Task: estimate the r2SCAN on r2SCAN+rVV10 geometries result for a surface Ga atom (bonded to 4 O; 1.6 Å below the adsorbate-free surface's top heavy atom) beside the adsorbed product of the step O-H* + O-GaMe2* → (O)2GaMe* + CH4 (earlier: GaMe3 binds at O-H and loses Me as CH4) on a-InGaZnO$_{4}$ (6.9 OH/nm²) (coverage 0.86 per nm²) (remark: one small patch, and a learned potential made the glass; the surface is metastable, as it has a lower form; the product may have lower forms).
Answer: Bader charge of Ga (ground state) 1.89 e and Bader charge of Ga (with the core hole, counting its charge) 2.28 e

Task: estimate the HSE06-D3(BJ)//r2SCAN+rVV10 with a ωB97M-V cluster correction result for the etch step (*O)3Si(CH3) + HF(g) + HF(g) → (*O)2SiF(CH3) + *OH + HF(g) (HF breaking the Si-O back bond, with a second HF as the proton's relay) on amorphous SiO2 with 4.1 Si-CH3 per nm² (at the Si that starts bonded to O at 1.62, O at 1.64, O at 1.67 and C at 1.85 Å, whose 1.62 Å bond breaks, 1.45 nm² cell) (remark: not checked against measurements; a better way to the gas may need less; may include the release of crowding strain; one patch of a glass that a learned potential made; one site of one small amorphous model).
Answer: desorption energy of the gaseous product 0.34 eV